Calculated properties

Q: What does r2SCAN meta-GGA give for Ga2Au2Ba (I4/mmm) (ε_[001] = +0.75%, uniaxial)?
A: The V/N is 23.3 Å^3/atom.

Q: What does DFT (PBEsol) give for SnCdNa2SeS3 (P1)?
A: The V/N is 27.1 Å^3/atom.

Q: What does DFT (PBEsol) give for ZnCuRhY (F-43m)?
A: The V/N is 16.3 Å^3/atom.

Q: What does HSE06 hybrid DFT give for AlGaBaSe4 (P4/nbm) (biaxially strained by +0.75% in the (001) plane)?
A: The V/N is 29.7 Å^3/atom.